DFT results

Within HSE06, a Si vacancy near the interface of SiO2 on the polar faces of 4H-SiC (model 4) (3.8 Å into the 4H-SiC from interface 2, the C face, (000-1), of 4H-SiC against SiO2, at a site bonded to 4 C) (remark: one site in one model; the defect moves or rebonds away from this site; this method missed its lab check) is found to have a vertical charge transition level (charge +2 to +1) above the valence-band maximum of 4H-SiC of 1.69 eV, a reorganisation energy released in charge state +1 after vertical charge transition from +2 of 0.42 eV, a vertical charge transition level (charge +1 to +2) above the valence-band maximum of 4H-SiC of 0.81 eV, a reorganisation energy released in charge state +2 after vertical charge transition from +1 of 0.45 eV and a total mass-weighted displacement, +2/+1 of 0.9 amu^½ Å.